DFT results

When a Zn atom (bonded to 4 O; to 5 O without the defect; 2.86 Å from the defect) at interstitial H (charge -1; as H on metal; nearest metals Zn at 1.7 Å, In at 1.9 Å, Zn at 2.9 Å, In at 2.9 Å and In at 3.4 Å) in low-density amorphous structure of InGaZnO4 at 5.53 grams per cubic centimetre is calculated with r²SCAN (remark: such values missed their lab check; a learned potential made the glass; usually not the lowest form at this charge), the ⁶⁷Zn NMR quadrupolar coupling parameter C_Q is -16.6 MHz and the electric field gradient asymmetry parameter is 0.61.
When a Zn atom (bonded to 4 O; 3.79 Å from the defect) at an O vacancy holding two H (charge 0; as two H on metals; the missing O was bonded to 4 In; nearest metals In at 2.1 Å, In at 2.2 Å, In at 2.7 Å, In at 3.0 Å and In at 3.5 Å) in amorphous In-Zn oxide (In:Zn = 2:1) is calculated with HSE06 on r²SCAN geometries (remark: such values missed their lab check; a learned potential made the glass; the structure isn't a minimum in HSE06), the ⁶⁷Zn NMR quadrupolar coupling parameter C_Q is -11.7 MHz.
We ran HSE06 on r²SCAN geometries on a Zn atom (bonded to 4 O; 3.90 Å from the defect) (the higher in coupling of 2 such) at an O vacancy holding one H (charge -1; as H on metal; the missing O was bonded to 1 In and 3 Zn; nearest metals Zn at 1.5 Å, Zn at 2.0 Å, Zn at 2.1 Å, In at 2.1 Å and In at 3.5 Å) in amorphous oxide of In and Zn in the atomic ratio 1:3 (remark: such values missed their lab check; a learned potential made the glass; it may ionize in a larger cell; metals trap two of the electrons, and in HSE06 such forms are almost never as stable as charge +1) and found that its ⁶⁷Zn NMR quadrupolar coupling parameter C_Q is 20.7 MHz.
When a Zn atom (bonded to 4 O; 2.36 Å from the defect) at interstitial H (charge +1; as a hydroxyl; nearest metals Ga at 2.3 Å, Zn at 2.4 Å, Zn at 2.5 Å, Zn at 2.6 Å and In at 3.1 Å) in amorphous In-Ga-Zn-O (In:Ga:Zn = 1:1:2) is calculated with r²SCAN (remark: such values missed their lab check; a learned potential made the glass), the ⁶⁷Zn NMR quadrupolar coupling parameter C_Q is -16.7 MHz and the electric field gradient asymmetry parameter is 0.36.
We ran LAK on r²SCAN geometries on a Zn atom (bonded to 5 O; to 6 O without the defect; 2.81 Å from the defect) at interstitial H (charge +1; as a hydroxyl; nearest metals In at 2.5 Å, In at 2.7 Å, In at 2.8 Å, Zn at 2.8 Å and In at 2.9 Å) in amorphous In-Ga-Zn-O (In:Ga:Zn = 2:1:2) (remark: such values missed their lab check; a learned potential made the glass; includes a lasting rearrangement of the glass) and found that its ⁶⁷Zn NMR quadrupolar coupling parameter C_Q is -31.9 MHz.
We ran r²SCAN on a Zn atom (bonded to 4 O and 1 H; to 4 O without the defect; 1.96 Å from the defect) at interstitial H (charge -1; as H on metal; nearest metals Ga at 1.6 Å, Zn at 2.0 Å, Zn at 2.8 Å, Zn at 2.9 Å and Zn at 3.1 Å) in amorphous oxide of Ga and Zn in the atomic ratio 1:5 (remark: such values missed their lab check; a learned potential made the glass; usually not the lowest form at this charge; includes a lasting rearrangement of the glass) and found that its ⁶⁷Zn NMR quadrupolar coupling parameter C_Q is 19.7 MHz and its electric field gradient asymmetry parameter is 0.86.
When a Zn atom (bonded to 4 O at 1.92 to 2.03 Å) (the higher in coupling of 2 such) in amorphous oxide of In and Zn in the atomic ratio 1:1 (non-defective cell, melt-quench realization 3) is calculated with r²SCAN (remark: such values missed their lab check; a learned potential made the glass), the ⁶⁷Zn NMR quadrupolar coupling parameter C_Q is 20.2 MHz and the electric field gradient asymmetry parameter is 0.60.
When a Zn atom (bonded to 4 O at 1.88 to 2.06 Å) (the lower in coupling of 2 such) in amorphous In-Ga-Zn-O (In:Ga:Zn = 2:1:1) (non-defective cell, melt-quench realization 3) is calculated with r²SCAN with semicore states (remark: such values missed their lab check; a learned potential made the glass), the ⁶⁷Zn NMR quadrupolar coupling parameter C_Q is 20.5 MHz.
When a Zn atom (bonded to 3 O; 3.78 Å from the defect) at an O vacancy (charge 0; the missing O was bonded to 2 In and 2 Zn; nearest metals In at 2.1 Å, Zn at 2.1 Å, Zn at 2.6 Å, In at 3.2 Å and In at 3.5 Å) in amorphous In-Ga-Zn-O (In:Ga:Zn = 4:2:3) is calculated with r²SCAN (remark: such values missed their lab check; a learned potential made the glass; it may ionize in a larger cell; includes a lasting rearrangement of the glass), the ⁶⁷Zn NMR quadrupolar coupling parameter C_Q is 50.3 MHz and the electric field gradient asymmetry parameter is 0.19.
When a Zn atom (bonded to 3 O and 1 H; to 4 O without the defect; 1.77 Å from the defect) at an O vacancy holding one H (charge +1; as H on metal; the missing O was bonded to 1 Ga and 2 Zn; nearest metals Ga at 1.9 Å, Zn at 2.0 Å, Zn at 2.3 Å, In at 3.0 Å and Ga at 3.4 Å) in amorphous In-Ga-Zn oxide (In:Ga:Zn = 5:1:3) is calculated with r²SCAN (remark: such values missed their lab check; a learned potential made the glass; the sign means little, as η is near 1), the ⁶⁷Zn NMR quadrupolar coupling parameter C_Q is 18.3 MHz and the electric field gradient asymmetry parameter is 0.95.
When a Zn atom (bonded to 4 O; 3.80 Å from the defect) at an O vacancy (charge 0; the missing O was bonded to 2 Ga and 1 Zn; nearest metals Ga at 1.5 Å, Ga at 1.6 Å, Zn at 2.1 Å, Zn at 3.4 Å and Ga at 3.5 Å) in amorphous In-Ga-Zn oxide (In:Ga:Zn = 1:2:1) is calculated with r²SCAN (remark: such values missed their lab check; a learned potential made the glass), the ⁶⁷Zn NMR quadrupolar coupling parameter C_Q is -16.2 MHz and the electric field gradient asymmetry parameter is 0.89.
When a Zn atom (bonded to 4 O at 1.88 to 2.08 Å) (the 2nd highest in coupling of 3 such) in amorphous In-Ga-Zn oxide (In:Ga:Zn = 1:1:4) (defect-free, quenched sample 2) is calculated with HSE06 on r²SCAN geometries (remark: such values missed their lab check; a learned potential made the glass), the ⁶⁷Zn NMR quadrupolar coupling parameter C_Q is -21.8 MHz.
When a Zn atom (bonded to 4 O at 1.94 to 2.09 Å) in amorphous In-Ga-Zn-O (In:Ga:Zn = 1:3:6) (non-defective cell, melt-quench realization 3) is calculated with r²SCAN (remark: such values missed their lab check; a learned potential made the glass), the ⁶⁷Zn NMR quadrupolar coupling parameter C_Q is 13.3 MHz and the electric field gradient asymmetry parameter is 0.69.
When a Zn atom (bonded to 4 O; 2.31 Å from the defect) at interstitial H (charge -1; as H on metal; nearest metals Zn at 1.6 Å, Zn at 1.9 Å, Zn at 2.1 Å, Zn at 2.3 Å and Zn at 3.0 Å) in amorphous In-Ga-Zn-O (In:Ga:Zn = 2:1:3) is calculated with r²SCAN (remark: such values missed their lab check; a learned potential made the glass; usually not the lowest form at this charge), the ⁶⁷Zn NMR quadrupolar coupling parameter C_Q is -29.2 MHz and the electric field gradient asymmetry parameter is 0.35.
We ran r²SCAN on a Zn atom (neighbours O at 1.94, 1.97, 2.00 and 2.00 Å; nearest metal Ga at 3.05 Å; 2.59 Å from the defect) at interstitial H (charge +1; as a hydroxyl; nearest metals Zn at 2.4 Å, In at 2.4 Å, Zn at 2.6 Å, Ga at 2.7 Å and Zn at 2.9 Å) in amorphous In-Ga-Zn-O (In:Ga:Zn = 2:2:1) (remark: such values missed their lab check; a learned potential made the glass) and found that its ⁶⁷Zn NMR quadrupolar coupling parameter C_Q is 25.1 MHz and its electric field gradient asymmetry parameter is 0.50.
We ran LAK on r²SCAN geometries on a Zn atom (bonded to 4 O at 1.90 to 2.16 Å) in amorphous In-Ga-Zn oxide (In:Ga:Zn = 5:1:6) (defect-free, quenched sample 2) (remark: such values missed their lab check; a learned potential made the glass; the sign means little, as η is near 1) and found that its ⁶⁷Zn NMR quadrupolar coupling parameter C_Q is -23.6 MHz.